DFT results

C2HK5N4 (#130); r2SCAN+rVV10; avg. Bader charge (K) 0.82 e; avg. Bader charge (C) 1.55 e; avg. Bader charge (N) -1.61 e; avg. Bader charge (H) -0.76 e
NiPt9Zn2 (#123); r²SCAN; avg. Bader charge (Ni) 0.56 e; avg. Bader charge (Pt) -0.24 e; avg. Bader charge (Zn) 0.81 e
Eu2Co12P7 (#174); r²SCAN; avg. Bader charge (Eu) 1.34 e; avg. Bader charge (Co) 0.16 e; avg. Bader charge (P) -0.66 e
Hf4Se (I-42d); r²SCAN; avg. Bader charge (Hf) 0.42 e; avg. Bader charge (Se) -1.67 e
Cs3Ca2PaS6 (#12); r2SCAN+rVV10; avg. Bader charge (Cs) 0.79 e; avg. Bader charge (Ca) 1.53 e; avg. Bader charge (Pa) 2.37 e; avg. Bader charge (S) -1.30 e
MgZnSi2O6 orthopyroxene; r²SCAN; avg. Bader charge (Mg) 1.77 e; avg. Bader charge (Zn) 1.37 e; avg. Bader charge (Si) 3.33 e; avg. Bader charge (O) -1.64 e
MnCu14Al (#38); r²SCAN; avg. Bader charge (Mn) 0.42 e; avg. Bader charge (Cu) -0.13 e; avg. Bader charge (Al) 1.45 e
C10H16CdN6NiO2 (#15); r2SCAN+rVV10; avg. Bader charge (Cd) 1.35 e; avg. Bader charge (Ni) 0.77 e; avg. Bader charge (C) 0.62 e; avg. Bader charge (O) -1.14 e; avg. Bader charge (N) -1.33 e; avg. Bader charge (H) 0.12 e
Hf4C2N (#12); r²SCAN; avg. Bader charge (Hf) 1.58 e; avg. Bader charge (C) -2.18 e; avg. Bader charge (N) -1.96 e
TlIn2Ga3I6 (C2/m); r2SCAN+rVV10; avg. Bader charge (Tl) 0.57 e; avg. Bader charge (In) 0.62 e; avg. Bader charge (Ga) 0.55 e; avg. Bader charge (I) -0.58 e
Ca2MnB10 (#55); r²SCAN; avg. Bader charge (Ca) 1.51 e; avg. Bader charge (Mn) 0.74 e; avg. Bader charge (B) -0.38 e
Y5Sc4Ir4 (I4/m); r²SCAN; avg. Bader charge (Y) 1.42 e; avg. Bader charge (Sc) 1.25 e; avg. Bader charge (Ir) -3.02 e
CoSb(PO4)2 (#2); r2SCAN+U; avg. Bader charge (Co) 1.49 e; avg. Bader charge (Sb) 2.65 e; avg. Bader charge (P) 3.87 e; avg. Bader charge (O) -1.49 e
CoSn3(PO4)4 (#6); r2SCAN+U; avg. Bader charge (Co) 1.52 e; avg. Bader charge (Sn) 2.33 e; avg. Bader charge (P) 3.86 e; avg. Bader charge (O) -1.50 e
Mn5(TeO3)4Cl2 (P21/c); r2SCAN+U+rVV10; avg. Bader charge (Mn) 1.57 e; avg. Bader charge (Te) 2.33 e; avg. Bader charge (Cl) -0.75 e; avg. Bader charge (O) -1.30 e
Fr4CrS4 (P42/nmc); r2SCAN+rVV10; avg. Bader charge (Fr) 0.80 e; avg. Bader charge (Cr) 1.38 e; avg. Bader charge (S) -1.14 e